Computed values

r²SCAN+rVV10 run on GeCl4 on partially silylated alpha-cristobalite SiO2(101) with 2.4 OSiMe3 and 2.4 OH per nm², molecularly adsorbed at 0.61 per nm² (remark: distant slab atoms move, so it may depend on the cell's size; one of several forms of this termination) finished: adsorbate charge state from Bader charge analysis (net charge, electron gain negative) = 0.01 e, adsorbate-induced shift of the vacuum level = 0.06 eV
rev-vdW-DF2 run on Ru(CH3C(CH)CHC(CH2)CH3)(EtCp) adsorbed on Ru(10-15) finished: sum of net atomic Bader charges over the adsorbate = -0.83 e, adsorbate-induced work function change, one adsorbate per 1.69 nm² = -0.88 eV, highest harmonic wavenumber of the adsorbate = 3093 cm⁻¹
rev-vdW-DF2 run on Mo adatom on Si-precovered Mo(110) (14.3 Si/nm²), lateral cell area: 1.12 nm² (remark: the surface itself rearranges) finished: sum of net atomic Bader charges over the adsorbate = 0.16 e, adsorption-induced work function change = -0.13 eV, highest harmonic wavenumber of the adsorbate = 236 cm⁻¹
r²SCAN+rVV10 run on NH2 on clean Ir(111), molecularly adsorbed at 0.98 per nm² finished: adsorbate charge state from Bader charge analysis (net charge, electron gain negative) = -0.22 e, work function change upon adsorption = -0.60 eV, unsigned net spin moment of the adsorbate by Hirshfeld population analysis = 0.00 Bohr magnetons
r²SCAN+rVV10 run on C2H4 on clean Rh(111), molecularly adsorbed at 1.01 per nm² finished: adsorbate charge state from Bader charge analysis (net charge, electron gain negative) = -0.06 e, work function change upon adsorption = -0.49 eV
r²SCAN+rVV10 run on clean anatase TiO2(001) with adsorbed HCl, molecularly adsorbed at 0.78 per nm² (remark: the real surface's reconstruction is left out; at best metastable, as a reacted form is lower in r2SCAN+rVV10; a bond of the surface opens) finished: adsorbate charge state from Bader charge analysis (net charge, electron gain negative) = 0.05 e, adsorbate-induced shift of the vacuum level = -0.05 eV